Simulation summary

[GFN1-xTB (tight binding)] Nb12SeS3 (space group Fm-3) (remark: doubtful: the cell and its end members may not have kept one structure): alloy formation enthalpy from the Pm3̄n parent compounds Nb₃S and Nb₃Se = -21.75 meV atom⁻¹
[hybrid DFT (HSE06)] Nb12Se3S (space group Fm-3) (remark: doubtful: it includes the strain energy of another functional's geometry): alloy formation enthalpy from the Pm3̄n parent compounds Nb₃S and Nb₃Se = 3.463 meV atom⁻¹